Computed values

Si2N2O (Cmc21), Cu on Si's site, charge -2, spin 1/2, about C1 symmetry, nucleus: O with 1 Si at 1.57 Å and 1 Cu at 1.85 Å, 1.85 Å from the atom with the most spin; HSE06 hybrid DFT; principal ¹⁷O hyperfine value (smallest in size) -24.0 MHz; principal ¹⁷O hyperfine value (middle in size) -25.2 MHz; principal ¹⁷O hyperfine value (largest in size) -53.5 MHz; core-polarization part of the isotropic ¹⁷O hyperfine coupling 6.78 MHz
hydroxylated α-cristobalite SiO2(101) (single silanols, 4.9 OH/nm²), surface O atom (bonded to H and Si, and to Hf of the adsorbate; donating an H bond to O; level with the adsorbate-free surface's top heavy atom) beside the adsorbed product of the step O-HfCl3* + H2 → O-HfHCl2* + HCl (earlier: HfCl4 binds at O-H and loses Cl as HCl), coverage 0.61 per nm²; r2SCAN ΔSCF on r2SCAN+rVV10 geometries (remark: its lab check passed, but had no case like this; the product may have lower forms); core-level O 1s binding energy (from the vacuum level of the adsorbate-free surface, calibrated to one measured line) 539.37 eV; core-level O 1s binding-energy shift (relative to the substrate's own line) 1.40 eV; initial-state part of the O 1s shift (relative to the substrate's own line) 1.30 eV; final-state (screening) part of the O 1s shift (relative to the substrate's own line) 0.10 eV
gaseous SiCl3(OSiMe3), name: trichloro(trimethylsiloxy)silane; binary-encounter-Bethe (BEB) theory on Hartree-Fock orbitals with an ωB97M-V threshold (remark: not checked against measurements); peak total electron-impact ionization cross section 23.7 Å²; electron energy at the peak of the ionization cross section 74 eV
gaseous LaH, name: lanthanum monohydride; r2SCAN-D4//ωB97X-D3(BJ) (remark: not checked against measurements); adiabatic ionization energy 5.63 eV; vertical electron affinity 0.67 eV; adiabatic electron affinity 0.69 eV; anion vertical detachment energy 0.74 eV
cyclo[CCHCHCHCHCH] adsorbed on Si-terminated tetragonal MoSi2(112) precovered with 16.9 Si per nm², 1.24 nm² cell; rev-vdW-DF2 (remark: this method missed its lab check on clean surfaces; the surface itself rearranges; the layer rearranges into a lower form than its reference; the layer has a lower arrangement that the search missed); formation energy (against CH4(g) and H2(g)) 5.54 eV; change in adsorption energy from the clean surface (positive if weaker) -0.17 eV
dissociation of gaseous GaS into Ga and S atoms; B2GP-PLYP-D3(BJ)//ωB97X-D3(BJ) (remark: not checked against measurements); bond dissociation energy at 0 K 3.57 eV
bond scission of adsorbed NH3 that gives NH2* and H* on molybdenum (321); r2SCAN+rVV10//rev-vdW-DF2 (remark: the same calculation in rev-vdW-DF2 missed its lab check); activation barrier from the adsorbed reactant 0.62 eV; energy of the transition state relative to the gas-phase reactant -0.67 eV
splitting of adsorbed H2 into 2 adsorbed hydrogen atoms on the iridium (111) surface carrying 5.8 CO species per square nanometer, 1.03 nm² cell; RPBE//rev-vdW-DF2 (remark: the saddle is mainly another motion than the bond's breaking; the clean surface's value is doubtful); energy of the transition state less that on the clean surface, both relative to the gas 0.13 eV
zinc blende SiC, La_{i} diffusion, path: the lowest for long-range travel, charge +3; DFT (PBEsol) (remark: not checked against measurements); lowest principal value of the saddle's elastic dipole less the ground state's orientation average (positive if it expands the crystal) -15.2 eV; middle principal value of the saddle's elastic dipole less the ground state's orientation average (positive if it expands the crystal) 7.4 eV; highest principal value of the saddle's elastic dipole less the ground state's orientation average (positive if it expands the crystal) 11.0 eV
H at the coincidence interface of Rh(111) with N-terminated wurtzite AlN(000-1), most stable site, one solute atom per 0.75 nm², matched at 4:3 surface cells, rotated by 30°, AlN strained by -0.1% and -0.1%; r2SCAN meta-GGA (remark: an idealized interface, with no sites tried inside the AlN); shortest H-N distance from the solute 1.06 Å; Bader charge of the H solute 0.28 e; Voronoi volume of the H solute 8.5 Å³
RuAl (Pm-3m), Sn on Ru's site; PBEsol + defect scattering theory (remark: not checked against measurements); residual resistivity in the dilute limit 7.21 μΩ cm per at.%
GaN(0001) with 0.75 ML NH2 and 0.25 ML NH3 on the top-layer Ga atoms, band of the torsion of NH3 bonded to Ga (one mode per cell), 1.0 nm² cell; rev-vdW-DF2 (remark: not checked against measurements; the slab has an unscreened polarization field); infrared intensity (per cell, field normal to the surface) 0.6 km/mol
atomic O adsorbed on fluorinated MgO(111), with 13.1 bridging F per nm², coverage 1.09 per nm²; r2SCAN+rVV10 (remark: a bond of the surface opens); shortest bond from adsorbate O to surface Mg 1.93 Å; shortest bond from adsorbate O to surface O 1.42 Å
gaseous SnI4, name: tin tetraiodide; ωB97X-D3(BJ); zero-point energy 0.075 eV; lowest harmonic wavenumber 44 cm-1; highest harmonic wavenumber 250 cm-1
bare C54-TiSi2(001), reaction SiMe3(NMe2) → C5H14NSi* + H* (by C-H scission; SiMe3(NMe2) = (dimethylamino)trimethylsilane), 1.57 nm² cell; RPBE//r2SCAN+rVV10 (remark: not checked against measurements; other bonds change too; the slab has a lower form); reaction energy (from the separated reactants to the adsorbed products) 1.24 eV
bare W(110) slab, reaction Ru(tmm)(CO)3 → Ru(CO)3* + tmm* (Ru(tmm)(CO)3 = tricarbonyl(trimethylenemethane)ruthenium), 1.13 nm² cell; r2SCAN+rVV10 (remark: this method missed its lab check on barriers; a higher saddle may lie on the way); transition-state energy (relative to the separated reactants) -5.03 eV